- gas-phase dissociative electron attachment e⁻ + ScCp2Br → ScCpBr⁻ + Cp: PBE0-D3(BJ)//ωB97X-D3(BJ) (remark: not checked against measurements; a ground state's spin is unsure) thermodynamic threshold (T = 0 K) 3.43 eV
- amorphous indium gallium zinc oxide with an atomic ratio of In:Ga:Zn = 3:1:2, O atom (bonded to 3 In and 1 Zn; 2.50 Å from the defect) at an O vacancy holding two H (charge +2; as one H on metal and a hydroxyl; the missing O was bonded to 1 In and 2 Zn; nearest metals Zn at 1.9 Å, Zn at 2.0 Å, In at 2.1 Å, In at 3.3 Å and Ga at 3.4 Å): r2SCAN meta-GGA (remark: not checked against measurements; a learned potential made the glass; without the cell's charged background, about 0.2 eV higher per unit of positive charge; with the core hole its sign may differ) O 1s binding energy shift in the initial-state approximation, relative to the O mean in the pristine film -0.06 eV, initial-state O 1s core-level shift (CLS) from the same atom's binding energy in the pristine structure 0.10 eV
- bixbyite In2O3, molybdenum-on-indium substitution complexed with a vacancy on the indium sublattice, charge +1, spin 1/2, on the In site with 6 O at a mean 2.18 Å and the In site with 6 O at a mean 2.19 Å, about C1 symmetry, nucleus: In with 6 O at 2.15 to 2.20 Å, 4.51 Å from the atom with the most spin: HSE06 hybrid DFT (remark: this charge is never the stable one; the isotropic part lacks core polarization) indium-115 isotropic HFC constant -21.0 MHz, ¹¹⁵In dipolar hyperfine coupling T (A∥ = A_iso + 2T) 1.09 MHz
- ZrN [#225], uniaxial tension along [111] superimposed on a constant hydrostatic tensile stress of 2 GPa, other stress components relaxed, stress and strain relative to the hydrostatic state: r2SCAN meta-GGA (remark: past the first instability in r2SCAN) bond distance r_Zr–N (bond with the largest elongation, ε_tensile = 35%) 2.542 Å, bond distance r_Zr–N (bond with the largest elongation, ε_tensile = 37.5%) 2.567 Å, bond distance r_Zr–N (bond with the largest elongation, ε_tensile = 40%) 2.592 Å, bond distance r_Zr–N (bond with the largest elongation, ε_tensile = 42.5%) 2.615 Å, bond distance r_Zr–N (bond with the largest elongation, ε_tensile = 45%) 2.639 Å, bond distance r_Zr–N (bond with the largest elongation, ε_tensile = 47.5%) 2.661 Å
- wurtzite ZnO (0001) slab model (space group P63mc, 6 cation layers, no substrate), 2×2 in-plane supercell, A = 36 Å², 2 OH⁻ added to the positive termination and an equal number of H⁺ to the negative one: r2SCAN+rVV10 (remark: not checked against measurements; sensitive to the arrangement of H; the k-mesh can miss a band edge) bulk-referenced electron affinity (positive polarization face) 3.14 eV, E_ea relative to the bulk conduction-band edge (negatively polarised face) 3.66 eV
- reaction Si3H8* → SiH3SiH2* + SiH3* on Si-terminated NiSi2(111) whose surface already holds 5.2 CH2CHCH2 per nm², simulation cell of 1.15 nm² in the surface plane: RPBE//rev-vdW-DF2 (remark: the surface itself rearranges; the layer has a lower arrangement that the search missed; the search may have missed a lower arrangement of the layer; no saddle, and the path may rise further; the reactant is unbound in this method, so this means little) energy of the highest point on the proposed path relative to the adsorbed reactant 3.14 eV
- amorphous InGaZnO4 quenched at 270 K/ps, O atom (neighbours Ga at 1.78 Å (which has 4 O), Zn at 1.89 Å (4 O), Zn at 1.96 Å (6 O); 3.32 Å from the defect) at an O vacancy (charge +2; the missing O was bonded to 1 Ga and 2 Zn; nearest metals Ga at 2.0 Å, Ga at 3.0 Å, Zn at 3.0 Å, Zn at 3.0 Å and Ga at 3.1 Å), 1 eV broadening, energies calibrated against the measured ZnO peak: r2SCAN with a full core hole (remark: such values missed their lab check; a learned potential made the glass; includes a lasting rearrangement of the glass) oxygen K-edge XAS onset (0.25 Mb cross-section threshold) 531.92 eV, centroid energy of the O K-edge absorption spectrum between 528 and 548 eV 538.58 eV, O K-edge XAS peak position (1st of 3 peaks) 533.7 eV, O K-edge XAS peak position (peak 2 of 3) 536.7 eV, energy of the 3rd of 3 absorption maxima at the oxygen K edge 545.9 eV
- electrode reaction [GeF2(OH)4]²⁻ + 2H⁺ + 2e⁻ ⇄ [GeOF2]²⁻ + 3H2O (aqueous): LC-ωPBE-D3(BJ)/SMD//B3LYP-D4 with no outer waters (remark: the same calculation in ωB97M-V/SMD missed its lab check; the method's mean absolute error on like measurements is 0.44 V) standard electrode potential relative to the standard hydrogen electrode (SHE) -0.47 V